Calculated properties

Formula; Symmetry; Case; Functional; Remark; Result
wurtzite zinc oxide; P6_3mc; N incorporated on the O sublattice, charge +2, spin 1/2, about Cs symmetry, nucleus: Zn with 2 O at 1.91 Å, 1 N at 1.93 Å and 2 Zn at 2.75 Å, 1.93 Å from the atom with the most spin; DD-PBE0 on HSE06 geometries; "this charge is never the stable one; the isotropic part lacks core polarization"; "isotropic part of the zinc-67 hyperfine coupling -19.5 MHz; ⁶⁷Zn dipolar hyperfine coupling T (A∥ = a_iso + 2T) -0.95 MHz"
hydroxylated β-Ga2O3(010) with 5.8 terminal and 5.8 bridging OH/nm²; -; reaction O-H* + MoO2Cl2 → O-MoO2Cl* + HCl (first ligand exchange), 1.37 nm² cell; rev-vdW-DF2//r²SCAN+rVV10; "r2SCAN+rVV10 missed its lab check on barriers; a higher saddle may lie on the way"; "activation energy from the adsorbed state 0.86 eV; transition-state energy relative to the separated reactants -0.45 eV; reverse barrier height with respect to the products in their adsorbed state 0.59 eV"